* oxygen vacancy (V_O) close to the interface between amorphous HfO<sub>2</sub> and amorphous SiO<sub>2</sub> (model 2), 0.6 Å into the amorphous SiO2 from interface 1, total charge 0, reaction: the O vacancy + H2 → 2 H on its cations: HISS + transition-state theory with a kT/h prefactor (remark: one path at one site in one model; the bonds that change differ from those named; not checked against measurements) order of magnitude, log10(k/s⁻¹), of the forward rate with zero-point vibrational energy correction at 125 °C -16.9, order of magnitude, log10(k/s⁻¹), of the forward rate with zero-point vibrational energy correction at 400 °C -4.5, log10 of the reverse-reaction rate per second with zero-point vibrational energy correction, 125 °C -21.4, log10 of the reverse-reaction rate per second with zero-point vibrational energy correction, 400 °C -7.2
* interface between SiO<sub>2</sub> and Si(001) in model 3, Si dangling bond (backed by three Si, a centre of the Pb family) near the interface, 0.9 Å into the Si from interface 1, total charge 0, reaction: Si-H + HCl → Si-Cl + H2: r2SCAN + transition-state theory with a kT/h prefactor (remark: one path at one site in one model; not checked against measurements) order of magnitude, log10(k/s⁻¹), of the forward rate with zero-point vibrational energy correction at 125 °C 2.8, order of magnitude, log10(k/s⁻¹), of the forward rate with zero-point vibrational energy correction at 400 °C 7.1, log10 of the reverse-reaction rate per second with zero-point vibrational energy correction, 125 °C -8.0, log10 of the reverse-reaction rate per second with zero-point vibrational energy correction, 400 °C 0.8